First-principles data

We ran LDA on HgPbS2 (space group P-4m2) (remark: doubtful: the cell and its end members may not have kept one structure) and found that its E_mix (ref. HgS and PbS, both F-43m) is 25.95 meV/atom.
When LiCu3 (space group No. 25) is calculated with r²SCAN, the DOS within ~0.2 eV of EF is 0.316 states/eV per atom, the intraband plasma frequency ωp (isotropic average) is 7.551 eV and the (ρλ)_avg over directions is 8.150 10⁻¹⁶ Ω m².
We ran GGA-PBEsol on HfCu4Ga (space group No. 216) and found that its lowest ω_opt(Γ) (< 0 if imaginary) is 76.25 cm⁻¹, its EPC constant λ is 0.782 and its electron MFP at 300 K is 2.382 nm.
When orthorhombic caesium lead bromide (uniaxial strain ∥ [001]: +1.6%) is calculated with GGA-PBEsol (remark: without LO-TO splitting), the highest optical phonon frequency at Γ is 144 cm⁻¹.
We ran r²SCAN on Ir4Ni (space group No. 87) and found that its V/N is 13.6 Å³ per atom.
When La2InSn3Al4 (space group No. 38) is calculated with GGA-PBEsol (remark: without LO-TO splitting), the highest optical phonon frequency at Γ is 268 cm⁻¹.
When HfPt2Ga (space group P63/mmc) (on the lattice of TiPt2Ga) is calculated with HSEsol, the lowest ω_opt(Γ) (< 0 if imaginary) is 72.10 cm⁻¹.
We ran MACE-MPA-0 (machine-learned potential) on Y3SbBi2 (space group No. 164) and found that its bulk modulus K is 54 GPa.
When NiAuBi3 (space group No. 11) (+2.25% [010]/[001] shear strain) is calculated with r²SCAN, the DOS within ~0.2 eV of EF is 0.426 states/eV per atom, the energy relative to the unstrained structure is 0.323 meV/atom and the shear component of the stress tensor is 0.214 GPa.
We ran HISS+SOC on BeCdSe2 (space group No. 31) and found that its V/N is 22.0 Å³ per atom.
When La4RuCu (space group No. 65) is calculated with HSE (remark: doubtful: it includes the strain energy of another functional's geometry), the E_f is -0.12 eV atom⁻¹.
We ran GGA-PBEsol on Sm6ZnCu2Al3 (space group No. 65) and found that its DOS within ~0.4 eV of EF is 3.768 states/eV per atom, its spin polarization around the Fermi energy is 83.52 %, its maximum local spin moment is 5.601 μB and its E_mix (ref. Sm2ZnAl and Sm2CuAl, both P4/mmm) is 2.842 meV/atom.
We ran r²SCAN on wurtzite beryllium selenide (-1.5% (11-20) biaxial strain) and found that its energy relative to the unstrained structure is 4.637 meV/atom and its mean in-plane normal stress in the tension-positive convention is -2.847 GPa.
When MgYCu2 (space group No. 194) is calculated with r²SCAN, the E_f is -0.21 eV atom⁻¹.
We ran r²SCAN on ordered Mg0.5Zn0.5O (space group No. 186) and found that its lattice thermal conductivity (κxx + κyy + κzz)/3 at 300 K is 40.72 W/(m K), its phonon thermal conductivity κph in the plane normal to c at 300 K is 47.05 W/(m K), its c-axis lattice thermal conductivity at 300 K is 28.05 W/(m K) and its orientation-averaged phonon thermal conductivity at 300 K for isotopically pure material is 44.26 W/(m K).
When SrSF6 (space group C2) is calculated with WC, the direction-averaged hole mass mh (harmonic mean) is 4.011 m_0.